{"formula": "Fe3Se4S2", "sg": "Pm, monoclinic", "xc": "r2SCAN meta-GGA", "nearest-neighbour Fe–S distance [Å]": 2.23, "nearest-neighbour Fe–Se distance [Å]": 2.32}
{"formula": "ordered RuSn0.5Si0.5", "sg": "P4/mmm, tetragonal", "xc": "r2SCAN meta-GGA", "nearest-neighbour Ru–Si distance [Å]": 2.54, "nearest-neighbour Ru–Sn distance [Å]": 2.79}